DFT results

diamond cubic Si (space group Fd-3m), Pt on Si's site, charge -1, spin 1/2, about C1 symmetry, nucleus: Si with 1 Pt at 2.31 Å and 3 Si at 2.31 to 2.41 Å, 2.31 Å from the atom with the most spin / HSE06 (remark: not the lowest state that a search found; the ground state is unsure; rough, as it's sensitive to the k-mesh; the isotropic part lacks core polarization) / smallest-magnitude principal value of the ²⁹Si hyperfine tensor: 30.4 MHz / middle principal silicon-29 HFC value by magnitude: 30.6 MHz / largest-magnitude principal component of A(²⁹Si): 37.1 MHz
amorphous InGaZnO4 cooled from the melt at 3 K/ps, Zn atom (bonded to 5 O; to 4 O without the defect; 2.85 Å from the defect) at interstitial H (charge -1; as a hydroxyl; nearest metals Ga at 2.4 Å, Ga at 2.5 Å, Zn at 2.5 Å, Ga at 2.6 Å and In at 2.7 Å) / LAK on r2SCAN geometries (remark: such values missed their lab check; a learned potential made the glass; metals trap two of the electrons, and in HSE06 such forms are almost never as stable as charge +1; includes a lasting rearrangement of the glass) / ⁶⁷Zn NMR quadrupolar coupling parameter C_Q: 22.2 MHz